| compound | space group | case | method | remark | result |
|---|---|---|---|---|---|
| HfSiO4 | I41/amd | vanadium (V, which isn't a vacancy) on Hf's site, charge -2, spin 3/2, about C2v symmetry, nucleus: Si with 4 O at 1.60 to 1.64 Å, 3.49 Å from the atom with the most spin, mean of 2 alike | DD-PBE0 on HSE06 geometries | - | net spin on the atom (in its Voronoi cell) 0.003 electrons |
| In3AlAs4 | P-43m | Te on As's site, an ordered alloy | DD-RSH-CAM | this method missed its lab check | highest stable charge 1 e; lowest stable charge 0.00 e |
| monoclinic-phase HfO2 (P21/c) with 1.56% of anion sites occupied by S | - | Hf32O63S supercell, zero stress | r2SCAN+rVV10 | not checked against measurements | mean optical permittivity 4.70 |
| N2H4* → 2 NH2* step on Mo(110) bearing an adlayer of 12.5 CO/nm² | - | surface cell area 1.12 nm² | r2SCAN+rVV10//rev-vdW-DF2 | the same calculation in rev-vdW-DF2 missed its lab check on clean surfaces' barriers | activation barrier from the adsorbed reactant 1.57 eV; reverse activation barrier from the separately adsorbed products 3.37 eV; energy of the transition state less that on the clean surface, both relative to the gas 0.92 eV |
| bare β-Ga2O3(010) | - | band of the Mo-O stretch of O bonded to two Ga and Mo (mixed with the Ga-O stretch of O bonded to two Ga and Mo; skeletal bend at Ga bonded to five O; one mode per cell) at the reacting site after the step MoO2Cl2 → MoO2Cl* + Cl*, 1.4 nm² cell | rev-vdW-DF2 | such values missed their lab check in r2SCAN+rVV10; other bonds also changed, which the equation doesn't show; the product may have lower forms | harmonic wavenumber 641 cm-1 |
| Ge(100)-(2×1), with one Cl on each dimer atom, after adsorbing 0.8 O per nm² | - | reaction H2O(g) → O(surface) + H2(g), 1.28 nm² cell | RPBE//r2SCAN+rVV10 | r2SCAN+rVV10 missed its lab check on metals; a rebuilt layer, which a real surface needn't reach | mean reaction energy (from zero up to this coverage) 0.51 eV |
| amorphous oxide with a metal composition of In:Ga:Zn = 2:1:3 | - | O atom (bonded to 1 In and 2 Zn; 3.84 Å from the defect) at an O vacancy (charge +2; the missing O was bonded to 2 In and 1 Zn; nearest metals Zn at 2.1 Å, In at 2.4 Å, In at 2.8 Å, Zn at 3.1 Å and Zn at 3.1 Å) | DFT-r2SCAN | such values missed their lab check; a learned potential made the glass; includes a lasting rearrangement of the glass | quadrupole coupling C_Q of ¹⁷O 4.17 MHz; field-gradient asymmetry η 0.73 |
| one adsorbed Si atom on the bare (110) surface of RuAl | - | - | transition-state theory on r2SCAN+rVV10 with rev-vdW-DF2's prefactor | this method missed its lab check on barriers; the program warned about an electronic state; the slab's magnetism may be an artefact | rate per path of hopping in the easiest direction (25 °C) 8.7e-11 s⁻¹; rate per path of hopping in the easiest direction (100 °C) 3.8e-06 s⁻¹; rate per path of hopping in the easiest direction (250 °C) 0.74 s⁻¹; rate per path of hopping in the easiest direction (400 °C) 640 s⁻¹ |
| rearranged model of OH-containing a-SiO2 with HCl adsorbed at an areal density of 0.7 nm⁻² | - | removal of one surface atom as H2O(g), 1.45 nm² surface cell | r2SCAN+rVV10 | not checked against measurements; a rebuilt layer, which a real surface needn't reach; an upper bound; one patch of a glass that a learned potential made | removal energy (at the easiest site found, with any ligands taken from the surface) 1.02 eV |
| intermediate in the gas-phase ligand metathesis SnCl2 + AlI3 → SnClI + AlClI2 | - | 2S+1 = 1, both reactant-side and product-side bonds present | ωB97M-V//ωB97X-D3(BJ) | not checked against measurements | enthalpy at 298 K relative to the separated reactants -121.4 kJ/mol |
| surface reaction PtF6* + Si* ⟶ PtF5* + SiF* on the Pt(111) slab | - | - | harmonic transition-state theory on rev-vdW-DF2 | this method missed its lab check on barriers; the saddle is only one stage's, and another may be higher; a lower minimum lies just before the saddle; DFT didn't follow the whole path | log10 of the forward rate constant in s⁻¹ (200 °C, per site at unit coverages) 13.0; log10 of the forward rate constant in s⁻¹ (300 °C, per site at unit coverages) 13.1; log10 of the forward rate constant in s⁻¹ (400 °C, per site at unit coverages) 13.1 |
| m-ZrO2 | - | magnesium on the zirconium site, N↑ − N↓ equivalent to 2 μB at q = +2 and 1 μB at q = +1 | DD-r2SCAN | the same atoms are lower as another defect; the host also self-traps holes; such values missed their lab check | vertical photoionization energy (hole release from charge +2) 1.99 eV |